Relaxed structures from a DFT study of these cases:
- tricarbonyl(trimethylenemethane)ruthenium adsorbed on a full inhibitor layer of aniline (bound by aniline → C6H6N* + ½ H2; 4.0 per nm²) on Ru(0001), with a quarter layer of O in hcp hollows (2×2)
- the reaction Ru(tmm)(CO)3 → C7H5O3Ru* + H* (by C-H scission, on the surface's metal atoms; Ru(tmm)(CO)3 = tricarbonyl(trimethylenemethane)ruthenium) at a full inhibitor layer of aniline (bound by aniline → C6H6N* + ½ H2; 4.0 per nm²) on Ru(0001), with a quarter layer of O in hcp hollows (2×2)
- tricarbonyl(trimethylenemethane)ruthenium adsorbed on a full inhibitor layer of aniline (bound by aniline → C6H6N* + ½ H2; 4.0 per nm²), less one molecule per cell, on Ru(0001), with a quarter layer of O in hcp hollows (2×2)
- the reaction Ru(tmm)(CO)3 → Ru(tmm)(CO)2* + CO* (Ru(tmm)(CO)3 = tricarbonyl(trimethylenemethane)ruthenium) at a full inhibitor layer of aniline (bound by aniline → C6H6N* + ½ H2; 4.0 per nm²), less one molecule per cell, on Ru(0001), with a quarter layer of O in hcp hollows (2×2)

They can include metastable forms and reference structures, such as a clean host or a free molecule. Learned potentials proposed many of the starting structures, and made any amorphous part.

A slab (C49H48N7O10Ru113), relaxed in r2SCAN+rVV10 with the first 56 atoms held:
227
Lattice="14.2712 0 0 -7.1356 12.3592 0 0 0 30" pbc="T T F"
Ru 4.077 0.589 6
Ru 11.213 0.589 6
Ru -0.51 1.471 6
Ru 6.626 1.471 6
Ru 2.039 2.354 6
Ru 9.174 2.354 6
Ru 4.587 3.237 6
Ru 11.723 3.237 6
Ru 0 4.12 6
Ru 7.136 4.12 6
Ru 2.548 5.003 6
Ru 9.684 5.003 6
Ru -2.039 5.885 6
Ru 5.097 5.885 6
Ru 0.51 6.768 6
Ru 7.645 6.768 6
Ru -4.078 7.651 6
Ru 3.058 7.651 6
Ru -1.529 8.534 6
Ru 5.607 8.534 6
Ru 1.019 9.417 6
Ru 8.155 9.417 6
Ru -3.568 10.299 6
Ru 3.568 10.299 6
Ru -1.019 11.182 6
Ru 6.116 11.182 6
Ru -5.606 12.065 6
Ru 1.529 12.065 6
Ru 5.606 0.294 8.126
Ru 12.742 0.294 8.126
Ru 1.019 1.177 8.126
Ru 8.155 1.177 8.126
Ru 3.568 2.06 8.126
Ru 10.703 2.06 8.126
Ru -1.019 2.943 8.126
Ru 6.116 2.943 8.126
Ru 1.529 3.826 8.126
Ru 8.665 3.826 8.126
Ru 4.078 4.708 8.126
Ru 11.213 4.708 8.126
Ru -0.51 5.591 8.126
Ru 6.626 5.591 8.126
Ru 2.039 6.474 8.126
Ru 9.174 6.474 8.126
Ru -2.549 7.357 8.126
Ru 4.587 7.357 8.126
Ru 0 8.239 8.126
Ru 7.136 8.239 8.126
Ru -4.587 9.122 8.126
Ru 2.548 9.122 8.126
Ru -2.039 10.005 8.126
Ru 5.097 10.005 8.126
Ru 0.51 10.888 8.126
Ru 7.645 10.888 8.126
Ru -4.077 11.771 8.126
Ru 3.058 11.771 8.126
Ru 4.089 0.589 10.214
Ru 11.201 0.613 10.234
Ru -0.51 1.514 10.238
Ru 9.177 2.355 10.227
Ru 0.011 4.124 10.244
Ru 5.098 5.888 10.225
Ru 0.514 6.789 10.248
Ru -4.069 7.639 10.231
Ru 1.037 9.402 10.235
Ru -3.59 10.272 10.244
Ru -1.01 11.207 10.244
Ru 6.126 11.171 10.233
Ru -5.613 12.041 10.247
Ru 1.511 12.079 10.24
Ru 6.638 1.445 10.251
Ru 2.056 2.384 10.279
Ru 4.563 3.229 10.254
Ru 11.732 3.196 10.269
Ru 7.162 4.151 10.268
Ru 2.533 4.979 10.261
Ru 9.663 4.982 10.256
Ru -2.03 5.91 10.256
Ru 7.642 6.747 10.255
Ru 3.058 7.662 10.279
Ru -1.518 8.5 10.274
Ru 5.583 8.553 10.273
Ru 8.176 9.444 10.269
Ru 3.576 10.258 10.252
Ru 12.755 0.301 12.236
Ru 5.717 0.28 12.328
Ru 8.121 1.113 12.339
Ru 1.012 1.155 12.284
Ru 6.127 2.929 12.29
Ru 4.096 4.713 12.299
Ru 11.216 4.706 12.295
Ru -0.477 5.584 12.266
Ru 9.19 6.474 12.27
Ru 4.581 7.4 12.347
Ru 7.132 8.242 12.309
Ru -2.039 10.03 12.262
Ru 0.471 11.008 12.311
Ru -4.064 11.762 12.25
Ru 3.055 11.762 12.284
Ru 10.796 2.019 12.402
Ru 3.539 2.107 12.409
Ru -1.098 2.875 12.436
Ru 8.645 3.917 12.406
Ru 6.743 5.58 12.429
Ru -2.437 7.348 12.43
Ru -0.071 8.185 12.398
Ru -4.596 9.209 12.398
Ru 5.051 9.986 12.438
Ru 7.774 10.871 12.428
Ru 1.608 3.755 12.519
Ru 2.038 6.548 12.464
Ru 2.618 9.128 12.464
H 2.552 5.168 13.337
O 4.129 0.497 13.528
O 9.154 2.303 13.511
O 5.112 5.911 13.546
O -4.084 7.617 13.538
O 0.926 9.524 13.501
O 6.158 11.27 13.548
O -0.052 4.16 13.6
N 3.546 10.456 13.721
H 5.425 3.354 13.932
H -2.281 5 13.995
H 0.278 1.52 14.086
N 12.005 2.276 14.13
N 7.762 4.84 14.13
H 6.532 8.726 14.053
N -5.412 10.169 14.113
H -1.389 10.395 14.085
N 2.617 2.861 14.177
N -1.198 7.643 14.152
H -0.881 6.756 14.541
C 2.097 7.088 14.456
H 12.226 1.384 14.569
C 6.252 3.009 14.65
H 3.272 3.488 14.63
H 8.358 5.509 14.614
H -4.789 10.841 14.559
H 1.412 7.913 14.651
C 11.393 4.527 14.821
C 7.338 8.4 14.778
C 1 1.183 14.869
C 7.223 3.941 15.048
C -1.672 9.883 15.028
H 1.555 11.626 15.021
C 2.136 1.957 15.125
C 11.554 3.164 15.106
C 8.411 9.253 15.061
C 3.503 10.71 15.091
H 5.138 1.276 15.172
C -1.478 8.512 15.212
H 3.624 4.822 15.45
H 6.124 6.788 15.44
C 5.889 1.975 15.513
H -3.483 6.453 15.537
H 5.44 9.879 15.496
C 2.836 6.854 15.602
H 6.82 11.998 15.557
C 6.965 7.419 15.693
C 2.389 11.354 15.659
C 0.57 0.222 15.781
C 10.917 5.406 15.79
C 4.585 10.382 15.921
H -2.088 11.782 15.9
C 3.679 5.731 16.038
C -1.945 10.727 16.094
H 0.959 4.73 16.173
H 4.726 5.967 16.206
C 2.805 1.777 16.344
C -5.179 9.108 16.274
C 11.219 2.699 16.383
C 7.708 3.878 16.354
C -1.555 8.022 16.526
H -4.335 9.752 16.485
H 11.307 1.639 16.603
H 3.662 2.398 16.573
H 8.431 4.612 16.671
H 0.372 6.146 16.735
H -1.468 6.954 16.695
C 6.438 1.875 16.78
C 2.63 7.691 16.808
H 1.731 8.312 16.812
C 7.647 7.275 16.892
C 1.274 0.016 16.961
N 0.783 5.262 17.025
C 2.369 11.653 17.012
H 0.475 2.625 17.139
C 10.648 4.942 17.07
H 3.494 8.299 17.073
C 2.385 0.809 17.242
C 7.325 2.859 17.21
C 8.708 8.134 17.18
C 4.563 10.708 17.27
H 6.151 1.062 17.439
C 10.792 3.586 17.354
C -2.003 10.229 17.391
H 1.5 12.152 17.425
H 7.343 6.521 17.604
C -1.8 8.868 17.598
H -6.192 11.62 17.664
H 10.312 5.631 17.836
C 3.456 11.342 17.826
C -0.055 3.152 17.922
C -0.06 4.539 17.938
H 5.414 10.445 17.891
Ru 2.719 5.872 18.007
H 9.246 8.042 18.117
H 2.916 0.693 18.18
H 7.735 2.825 18.213
H -2.2 10.891 18.226
H 10.564 3.213 18.345
H -1.845 8.459 18.601
C 3.063 4.106 18.746
C 4.324 6.496 18.69
H -0.697 1.364 18.898
C -0.715 2.447 18.92
C -0.778 5.222 18.914
H -0.796 6.306 18.916
H 3.439 11.59 18.882
O 5.304 6.91 19.117
O 3.408 3.149 19.272
C 1.81 6.654 19.522
C -1.391 3.123 19.928
C -1.436 4.513 19.909
O 1.388 7.247 20.407
H 12.379 2.572 20.715
H -1.979 5.052 20.676

A slab (C49H48N7O10Ru113), relaxed in r2SCAN+rVV10 with the first 56 atoms held:
227
Lattice="14.2712 0 0 -7.1356 12.3592 0 0 0 30" pbc="T T F"
Ru 4.077 0.589 6
Ru 11.213 0.589 6
Ru -0.51 1.471 6
Ru 6.626 1.471 6
Ru 2.039 2.354 6
Ru 9.174 2.354 6
Ru 4.587 3.237 6
Ru 11.723 3.237 6
Ru 0 4.12 6
Ru 7.136 4.12 6
Ru 2.548 5.003 6
Ru 9.684 5.003 6
Ru -2.039 5.885 6
Ru 5.097 5.885 6
Ru 0.51 6.768 6
Ru 7.645 6.768 6
Ru -4.078 7.651 6
Ru 3.058 7.651 6
Ru -1.529 8.534 6
Ru 5.607 8.534 6
Ru 1.019 9.417 6
Ru 8.155 9.417 6
Ru -3.568 10.299 6
Ru 3.568 10.299 6
Ru -1.019 11.182 6
Ru 6.116 11.182 6
Ru -5.606 12.065 6
Ru 1.529 12.065 6
Ru 5.606 0.294 8.126
Ru 12.742 0.294 8.126
Ru 1.019 1.177 8.126
Ru 8.155 1.177 8.126
Ru 3.568 2.06 8.126
Ru 10.703 2.06 8.126
Ru -1.019 2.943 8.126
Ru 6.116 2.943 8.126
Ru 1.529 3.826 8.126
Ru 8.665 3.826 8.126
Ru 4.078 4.708 8.126
Ru 11.213 4.708 8.126
Ru -0.51 5.591 8.126
Ru 6.626 5.591 8.126
Ru 2.039 6.474 8.126
Ru 9.174 6.474 8.126
Ru -2.549 7.357 8.126
Ru 4.587 7.357 8.126
Ru 0 8.239 8.126
Ru 7.136 8.239 8.126
Ru -4.587 9.122 8.126
Ru 2.548 9.122 8.126
Ru -2.039 10.005 8.126
Ru 5.097 10.005 8.126
Ru 0.51 10.888 8.126
Ru 7.645 10.888 8.126
Ru -4.077 11.771 8.126
Ru 3.058 11.771 8.126
Ru 4.09 0.585 10.212
Ru 11.202 0.616 10.235
Ru -0.512 1.514 10.239
Ru 9.177 2.354 10.227
Ru 0.013 4.124 10.242
Ru 5.098 5.888 10.225
Ru 0.514 6.788 10.242
Ru -4.067 7.64 10.234
Ru 1.038 9.407 10.233
Ru -3.588 10.272 10.247
Ru -1.01 11.205 10.25
Ru 6.123 11.173 10.234
Ru -5.615 12.043 10.245
Ru 1.508 12.078 10.242
Ru 6.637 1.444 10.254
Ru 2.055 2.383 10.276
Ru 4.566 3.227 10.252
Ru 11.733 3.198 10.271
Ru 7.163 4.15 10.268
Ru 2.533 4.977 10.261
Ru 9.665 4.981 10.255
Ru -2.027 5.909 10.256
Ru 7.641 6.747 10.254
Ru 3.058 7.66 10.279
Ru -1.52 8.506 10.273
Ru 5.581 8.551 10.275
Ru 8.173 9.444 10.266
Ru 3.576 10.259 10.25
Ru 12.751 0.308 12.24
Ru 5.717 0.277 12.334
Ru 8.12 1.114 12.34
Ru 1.009 1.154 12.281
Ru 6.13 2.93 12.293
Ru 4.096 4.706 12.294
Ru 11.221 4.715 12.291
Ru -0.467 5.579 12.262
Ru 9.191 6.473 12.266
Ru 7.128 8.241 12.307
Ru -2.031 10.035 12.283
Ru 0.462 11.008 12.324
Ru -4.07 11.764 12.25
Ru 3.054 11.767 12.283
Ru 10.795 2.028 12.408
Ru 3.541 2.101 12.397
Ru -1.099 2.879 12.445
Ru 8.648 3.919 12.403
Ru 6.744 5.579 12.422
Ru -2.428 7.341 12.434
Ru 4.577 7.403 12.356
Ru -0.062 8.185 12.377
Ru -4.617 9.204 12.389
Ru 5.048 9.991 12.437
Ru 7.765 10.87 12.426
Ru 1.61 3.751 12.521
Ru 2.039 6.546 12.464
Ru 2.619 9.134 12.459
H 2.541 5.158 13.335
O 4.124 0.506 13.525
O 9.15 2.308 13.513
O 5.115 5.898 13.536
O -4.084 7.611 13.535
O 0.923 9.518 13.497
O 6.153 11.277 13.549
O -0.044 4.159 13.608
N 3.542 10.467 13.72
H 5.46 3.336 13.956
H -2.233 5.033 14.019
H 6.495 8.731 14.037
H 0.277 1.513 14.094
N 11.991 2.312 14.141
N 7.776 4.865 14.12
N -1.16 7.655 14.132
H -2.856 9.745 14.058
N -5.447 10.151 14.122
N 2.626 2.83 14.166
C 2.225 7.124 14.433
H 12.195 1.415 14.579
H 3.322 3.425 14.598
H 8.371 5.543 14.594
H -0.741 6.828 14.555
H 1.652 8.031 14.634
H -4.858 10.845 14.577
C 6.293 3.019 14.676
C 7.284 8.397 14.779
C 0.998 1.176 14.877
C 11.481 4.582 14.875
C -2.075 9.79 14.851
H 1.523 11.619 15.002
C 2.146 1.936 15.121
C 11.566 3.207 15.127
C 7.256 3.971 15.051
C -1.283 8.663 15.09
C 8.363 9.241 15.072
C 3.488 10.735 15.087
H 5.239 1.25 15.232
H 6.018 6.821 15.441
H 3.352 4.69 15.455
H 5.436 9.94 15.51
C 5.962 1.986 15.554
H -3.25 6.533 15.638
C 2.972 6.814 15.566
C 2.36 11.366 15.644
H -2.819 11.655 15.588
H 6.805 12.01 15.579
C 6.872 7.434 15.697
C 0.563 0.223 15.795
C -2.176 10.808 15.795
C 11.071 5.473 15.865
C 4.57 10.433 15.927
C 3.635 5.576 16.004
H 0.932 4.667 16.149
H 4.714 5.606 16.135
C 2.823 1.753 16.335
C 7.766 3.934 16.348
C -0.562 8.611 16.29
C -5.253 9.098 16.302
C 11.201 2.737 16.394
H 0.146 7.808 16.449
H -4.408 9.736 16.531
H 11.229 1.669 16.594
H 3.691 2.363 16.556
H 8.492 4.678 16.638
H 0.229 6.051 16.631
C 2.953 7.698 16.741
H 2.234 8.517 16.737
C 6.523 1.928 16.82
C 7.535 7.289 16.907
C 1.273 0.014 16.971
N 0.731 5.237 16.972
H 3.937 8.072 17.017
C -1.493 10.716 16.999
C 2.327 11.675 16.994
H 0.461 2.593 17.14
C 10.759 4.995 17.13
C 2.396 0.794 17.241
C 7.4 2.929 17.226
C 8.603 8.134 17.206
C -0.672 9.616 17.236
C 4.531 10.764 17.274
C 10.817 3.626 17.382
H 1.448 12.166 17.396
H 6.257 1.125 17.496
H 7.212 6.543 17.619
H -6.196 11.624 17.68
C 3.411 11.383 17.82
H -1.603 11.487 17.751
C -0.055 3.127 17.928
C -0.074 4.513 17.924
H 10.464 5.684 17.914
H 5.382 10.518 17.902
Ru 2.69 5.876 17.953
H 2.933 0.672 18.175
H 7.822 2.915 18.225
H 9.119 8.042 18.156
H -0.098 9.548 18.154
H 10.562 3.245 18.363
C 4.319 6.313 18.711
C 2.843 4.117 18.766
H -0.659 1.349 18.948
C -0.774 5.207 18.904
H -0.821 6.291 18.873
H 3.383 11.636 18.873
C -0.685 2.433 18.953
O 5.314 6.582 19.213
O 3.102 3.173 19.361
C 1.782 6.836 19.364
C -1.398 4.509 19.927
C -1.34 3.119 19.966
O 1.348 7.546 20.151
H -1.931 5.055 20.696
H 12.452 2.577 20.773

A slab (C42H42N7O7Ru112), relaxed in r2SCAN+rVV10 with the first 56 atoms held:
210
Lattice="14.2712 0 0 -7.1356 12.3592 0 0 0 27.5" pbc="T T F"
Ru 4.077 0.589 6
Ru 11.213 0.589 6
Ru -0.51 1.471 6
Ru 6.626 1.471 6
Ru 2.039 2.354 6
Ru 9.174 2.354 6
Ru 4.587 3.237 6
Ru 11.723 3.237 6
Ru 0 4.12 6
Ru 7.136 4.12 6
Ru 2.548 5.003 6
Ru 9.684 5.003 6
Ru -2.039 5.885 6
Ru 5.097 5.885 6
Ru 0.51 6.768 6
Ru 7.645 6.768 6
Ru -4.078 7.651 6
Ru 3.058 7.651 6
Ru -1.529 8.534 6
Ru 5.607 8.534 6
Ru 1.019 9.417 6
Ru 8.155 9.417 6
Ru -3.568 10.299 6
Ru 3.568 10.299 6
Ru -1.019 11.182 6
Ru 6.116 11.182 6
Ru -5.606 12.065 6
Ru 1.529 12.065 6
Ru 5.606 0.294 8.126
Ru 12.742 0.294 8.126
Ru 1.019 1.177 8.126
Ru 8.155 1.177 8.126
Ru 3.568 2.06 8.126
Ru 10.703 2.06 8.126
Ru -1.019 2.943 8.126
Ru 6.116 2.943 8.126
Ru 1.529 3.826 8.126
Ru 8.665 3.826 8.126
Ru 4.078 4.708 8.126
Ru 11.213 4.708 8.126
Ru -0.51 5.591 8.126
Ru 6.626 5.591 8.126
Ru 2.039 6.474 8.126
Ru 9.174 6.474 8.126
Ru -2.549 7.357 8.126
Ru 4.587 7.357 8.126
Ru 0 8.239 8.126
Ru 7.136 8.239 8.126
Ru -4.587 9.122 8.126
Ru 2.548 9.122 8.126
Ru -2.039 10.005 8.126
Ru 5.097 10.005 8.126
Ru 0.51 10.888 8.126
Ru 7.645 10.888 8.126
Ru -4.077 11.771 8.126
Ru 3.058 11.771 8.126
Ru 4.088 0.586 10.222
Ru 11.203 0.615 10.244
Ru -0.511 1.51 10.248
Ru 9.177 2.351 10.234
Ru 0.007 4.119 10.236
Ru 2.539 4.974 10.245
Ru -2.031 5.912 10.25
Ru 5.101 5.89 10.223
Ru 0.501 6.793 10.24
Ru -4.07 7.644 10.238
Ru 1.033 9.409 10.234
Ru 3.574 10.265 10.235
Ru 6.123 11.177 10.236
Ru 6.635 1.441 10.266
Ru 2.06 2.381 10.277
Ru 4.57 3.223 10.254
Ru 11.733 3.193 10.273
Ru 7.156 4.153 10.276
Ru 9.656 4.982 10.253
Ru 7.632 6.745 10.261
Ru 3.074 7.677 10.255
Ru -1.513 8.501 10.279
Ru 5.581 8.552 10.267
Ru 8.172 9.446 10.275
Ru -3.589 10.274 10.255
Ru -1.002 11.2 10.265
Ru -5.614 12.04 10.258
Ru 1.507 12.07 10.258
Ru 5.715 0.273 12.348
Ru 12.75 0.299 12.255
Ru 8.117 1.105 12.348
Ru 1.025 1.162 12.303
Ru 6.13 2.928 12.299
Ru 4.062 4.725 12.267
Ru 11.21 4.713 12.277
Ru -0.483 5.598 12.257
Ru 2.053 6.496 12.254
Ru 9.182 6.473 12.269
Ru 4.563 7.392 12.336
Ru 7.115 8.241 12.311
Ru -2.025 10.024 12.295
Ru 3.056 11.748 12.287
Ru -4.07 11.77 12.268
Ru 10.804 2.029 12.421
Ru 3.546 2.149 12.412
Ru -1.092 2.882 12.431
Ru 1.638 3.813 12.447
Ru 8.643 3.927 12.398
Ru -2.428 7.336 12.435
Ru -0.038 8.159 12.423
Ru 2.595 9.089 12.445
Ru -4.624 9.209 12.403
Ru 5.044 9.975 12.425
Ru 7.752 10.871 12.448
Ru 0.474 10.983 12.362
Ru 6.716 5.58 12.455
O 4.114 0.54 13.528
O 9.153 2.311 13.506
O -4.088 7.606 13.535
O 0.964 9.465 13.549
O -0.001 4.185 13.564
O 5.023 5.898 13.571
O 6.127 11.26 13.568
N 3.517 10.399 13.694
H 0.362 1.655 14.05
H -2.351 5.064 14.034
H -2.837 9.782 14.019
N 2.682 3.071 14.144
H 5.492 3.364 14.071
N 7.789 4.861 14.125
N -1.187 7.632 14.144
H 6.462 8.722 14.077
N -5.475 10.126 14.142
N 12.03 2.325 14.155
H 12.265 1.424 14.567
H 3.252 3.778 14.605
H 8.397 5.533 14.59
H -0.83 6.793 14.596
H -4.885 10.816 14.604
C 6.322 3.02 14.747
C 1.116 1.331 14.819
C 7.249 8.37 14.804
C -2.06 9.798 14.829
H 1.191 5.39 14.866
C 7.373 3.9 15.047
C 11.542 4.581 14.964
H 9.664 0.019 15.137
C 2.197 2.177 15.103
C -1.351 8.626 15.114
C 8.34 9.202 15.088
C 3.489 10.454 15.084
C 11.712 3.211 15.189
H 5.273 1.246 15.303
H 2.014 6.806 15.32
H 4.409 8.535 15.332
H 6.014 6.747 15.46
H 6.991 12.093 15.503
C 6.078 1.918 15.567
N 1.754 5.859 15.566
H -2.775 11.683 15.55
C 0.7 0.371 15.743
C 6.868 7.371 15.701
C 2.949 11.573 15.734
H -3.156 6.512 15.786
C 4.013 9.403 15.848
C -2.185 10.803 15.785
C -3.033 5.456 16.002
C 8.103 3.705 16.221
C 2.826 2.067 16.348
C 9.025 9.028 16.297
H 0.235 3.873 16.436
C -0.772 8.479 16.379
C 11.576 2.739 16.502
H 8.914 4.382 16.453
H -4.394 9.659 16.522
H 3.643 2.739 16.59
H -0.224 7.575 16.618
C 6.847 1.7 16.699
H 11.699 1.677 16.696
C 1.39 5.633 16.884
C 7.569 7.189 16.884
C 1.364 0.241 16.956
C 7.841 2.618 17.035
C -1.606 10.649 17.036
C 2.946 11.631 17.121
C 0.608 4.522 17.223
C 8.64 8.032 17.18
C 4.03 9.486 17.23
H 6.675 0.827 17.314
C 2.416 1.107 17.258
C 11.128 4.976 17.301
C -0.902 9.482 17.327
C 11.302 3.615 17.541
H 9.649 0.138 17.61
H 7.274 6.408 17.575
H 2.408 7.368 17.644
H -6.089 11.849 17.669
H 4.468 8.678 17.806
H -1.731 11.415 17.791
H 8.438 2.473 17.929
C 1.831 6.487 17.904
C 3.493 10.598 17.875
H 10.925 5.657 18.118
H 9.187 7.91 18.108
H 2.916 1.038 18.217
H -0.448 9.344 18.302
H 11.227 3.231 18.552
C 0.315 4.256 18.552
H -0.281 3.383 18.792
H 3.502 10.657 18.957
C 1.521 6.214 19.228
C 0.772 5.091 19.567
H 1.872 6.886 20.003
H 0.541 4.876 20.603

A slab (C43H42N6O10Ru113), relaxed in r2SCAN+rVV10 with the first 56 atoms held:
214
Lattice="14.2712 0 0 -7.1356 12.3592 0 0 0 27.5" pbc="T T F"
Ru 4.077 0.589 6
Ru 11.213 0.589 6
Ru -0.51 1.471 6
Ru 6.626 1.471 6
Ru 2.039 2.354 6
Ru 9.174 2.354 6
Ru 4.587 3.237 6
Ru 11.723 3.237 6
Ru 0 4.12 6
Ru 7.136 4.12 6
Ru 2.548 5.003 6
Ru 9.684 5.003 6
Ru -2.039 5.885 6
Ru 5.097 5.885 6
Ru 0.51 6.768 6
Ru 7.645 6.768 6
Ru -4.078 7.651 6
Ru 3.058 7.651 6
Ru -1.529 8.534 6
Ru 5.607 8.534 6
Ru 1.019 9.417 6
Ru 8.155 9.417 6
Ru -3.568 10.299 6
Ru 3.568 10.299 6
Ru -1.019 11.182 6
Ru 6.116 11.182 6
Ru -5.606 12.065 6
Ru 1.529 12.065 6
Ru 5.606 0.294 8.126
Ru 12.742 0.294 8.126
Ru 1.019 1.177 8.126
Ru 8.155 1.177 8.126
Ru 3.568 2.06 8.126
Ru 10.703 2.06 8.126
Ru -1.019 2.943 8.126
Ru 6.116 2.943 8.126
Ru 1.529 3.826 8.126
Ru 8.665 3.826 8.126
Ru 4.078 4.708 8.126
Ru 11.213 4.708 8.126
Ru -0.51 5.591 8.126
Ru 6.626 5.591 8.126
Ru 2.039 6.474 8.126
Ru 9.174 6.474 8.126
Ru -2.549 7.357 8.126
Ru 4.587 7.357 8.126
Ru 0 8.239 8.126
Ru 7.136 8.239 8.126
Ru -4.587 9.122 8.126
Ru 2.548 9.122 8.126
Ru -2.039 10.005 8.126
Ru 5.097 10.005 8.126
Ru 0.51 10.888 8.126
Ru 7.645 10.888 8.126
Ru -4.077 11.771 8.126
Ru 3.058 11.771 8.126
Ru 4.09 0.584 10.225
Ru 11.199 0.611 10.244
Ru -0.513 1.509 10.245
Ru 9.172 2.348 10.223
Ru 0.01 4.118 10.246
Ru 5.097 5.879 10.215
Ru -4.074 7.641 10.232
Ru 1.027 9.404 10.237
Ru 3.576 10.262 10.234
Ru 6.128 11.175 10.229
Ru 6.635 1.442 10.266
Ru 2.064 2.38 10.285
Ru 4.57 3.224 10.264
Ru 11.725 3.198 10.27
Ru 7.15 4.144 10.263
Ru 2.541 4.977 10.268
Ru 9.653 5 10.267
Ru -2.037 5.906 10.253
Ru 7.648 6.739 10.265
Ru 0.506 6.786 10.253
Ru 3.065 7.664 10.269
Ru -1.519 8.501 10.277
Ru 5.585 8.546 10.265
Ru 8.174 9.443 10.272
Ru -3.585 10.278 10.254
Ru -1.002 11.202 10.265
Ru -5.611 12.041 10.258
Ru 1.506 12.074 10.256
Ru 12.751 0.294 12.249
Ru 1.012 1.159 12.3
Ru 6.131 2.944 12.269
Ru 8.608 3.906 12.35
Ru 4.084 4.707 12.294
Ru 11.213 4.711 12.301
Ru -0.502 5.585 12.266
Ru 9.107 6.406 12.338
Ru 2.056 6.484 12.343
Ru 4.581 7.381 12.323
Ru 7.126 8.226 12.307
Ru -2.022 10.027 12.297
Ru -4.061 11.77 12.27
Ru 3.059 11.753 12.289
Ru 5.724 0.282 12.364
Ru 8.108 1.106 12.356
Ru 10.789 2.022 12.422
Ru 3.573 2.138 12.43
Ru -1.106 2.87 12.404
Ru 6.715 5.568 12.368
Ru -2.446 7.332 12.407
Ru -0.062 8.157 12.393
Ru 2.618 9.117 12.411
Ru -4.616 9.211 12.381
Ru 5.059 9.979 12.402
Ru 7.756 10.872 12.438
Ru 0.481 10.974 12.358
Ru 1.65 3.788 12.467
O 4.139 0.528 13.543
O 9.111 2.362 13.504
O -0.018 4.159 13.537
O -4.113 7.602 13.493
O 0.976 9.43 13.532
O 5.106 5.881 13.569
O 6.133 11.246 13.556
N 3.548 10.401 13.69
H 10.388 4.533 13.975
H -2.809 9.765 14.046
H 0.299 1.77 14.082
N 12.011 2.321 14.141
N -1.223 7.577 14.131
H 6.519 8.694 14.071
N -5.449 10.154 14.13
N 2.685 2.982 14.162
H 12.302 1.461 14.6
H 3.305 3.627 14.648
H -1.008 6.686 14.578
N 2.012 6.792 14.615
H -4.867 10.852 14.589
H 1.109 7.255 14.696
H 2.699 7.543 14.652
C 1.019 1.331 14.809
C 11.214 4.534 14.757
C 7.335 8.35 14.773
C -2.007 9.768 14.828
H 10.1 0.153 15.139
C 2.211 2.017 15.063
C 11.843 3.324 15.096
C -1.334 8.573 15.107
C 8.392 9.219 15.072
C 3.668 10.49 15.07
H 4.465 8.517 15.284
H -3.687 6.472 15.418
H 6.209 6.642 15.368
H -2.572 11.712 15.512
H 6.758 12.193 15.469
C 7.016 7.309 15.643
C 0.552 0.349 15.686
H 6.015 1.058 15.674
H 5.549 3.46 15.708
H 0.208 5.128 15.731
C -3.167 5.562 15.695
C 2.218 5.91 15.723
C 3.35 11.685 15.731
C 4.168 9.415 15.816
C -2.025 10.807 15.753
C 7.528 2.586 15.874
H 4.287 6.426 15.904
H 7.71 0.423 15.995
C 7.023 1.262 16.016
C 6.566 3.625 16.046
H 6.911 4.651 16.028
C 2.954 1.664 16.195
C 1.168 5.152 16.235
C 3.471 5.858 16.329
C -5.188 9.055 16.28
H 3.892 2.17 16.395
C 12.328 3.158 16.399
C -0.706 8.431 16.35
H 9.54 2.05 16.456
C 8.794 2.833 16.48
H 9.175 3.847 16.499
H -4.363 9.719 16.514
H -0.195 7.504 16.594
H 12.812 2.224 16.67
C 1.287 0.024 16.814
C 7.718 7.139 16.826
C -2.666 5.393 16.979
C -1.372 10.669 16.97
C 2.494 0.681 17.056
C 8.74 8.032 17.148
C 3.537 11.79 17.102
C 4.339 9.523 17.186
C -2.081 4.177 17.331
C -0.723 9.473 17.267
C 1.369 4.394 17.38
C 3.66 5.1 17.477
H 7.465 6.335 17.505
H -6.208 11.621 17.495
H 10.437 0.361 17.606
H -2.761 6.189 17.708
H 4.735 8.681 17.743
H -1.372 11.485 17.684
H 0.555 3.796 17.766
C 4.024 10.714 17.838
H 3.079 0.424 17.93
Ru 7.132 2.479 17.925
H 4.637 5.077 17.946
C 2.603 4.378 18.018
H 9.283 7.918 18.08
H -0.216 9.352 18.217
H -1.724 4.025 18.343
C 5.435 2.128 18.729
H 2.745 3.785 18.911
H 4.16 10.804 18.908
C 8.028 1.164 18.975
C 7.566 3.972 19.028
O 4.462 1.905 19.296
O 8.564 0.366 19.599
O 7.857 4.878 19.668
